Crystal, System, Method, Remark, Result
Re_2 cluster on monolayer MoTe2, "lowest form found, unreacted with the surface", DFT-PBEsol, the same calculation in r2SCAN+rVV10 missed its lab check; rests on an intact structure that is metastable against reacting with the surface, "excess energy per atom relative to the bulk metal 5.16 eV; E_bind per atom, free-atom reference (positive = stable) 3.63 eV"
Pt_4 cluster on β-Si3N4(10-10) with 4.5 NH2 and 4.5 NH groups per nm², "lowest form found, unreacted with the surface", rev-vdW-DF2, the same calculation in r2SCAN+rVV10 missed its lab check; rests on an intact structure that is metastable against reacting with the surface, "excess energy per atom relative to the bulk metal 1.83 eV; E_frag (2 + 2 atoms, fragments adsorbed) 2.95 eV"
"a 3-atom Ru cluster on hydroxylated monoclinic HfO2(-111), with 2.3 terminal OH and 2.3 bridging OH per nm²", "lowest form found, unreacted with the surface", rev-vdW-DF2, the same calculation in r2SCAN+rVV10 missed its lab check; rests on an intact structure that is metastable against reacting with the surface, "excess energy per atom relative to the bulk metal 3.39 eV; E_bind per atom, free-atom reference (positive = stable) 3.77 eV"